DFT results

Within r2SCAN+rVV10, Hf(NEtMe)4 adsorbed on fluorinated β-Ga2O3(010), with 2.9 terminal F and 8.7 bridging F per nm² (coverage 0.49 per nm², intact) (remark: the surface is metastable, as it has a lower form; a bond of the surface opens) is found to have a shortest adsorbate–surface Hf–F distance of 2.18 Å, a shortest adsorbate–surface N–Ga distance of 1.99 Å, a largest Hf-N bond length change upon adsorption of 0.237 Å, a largest C-N bond length change upon adsorption of 0.080 Å and a largest C-H bond length change upon adsorption of -0.017 Å.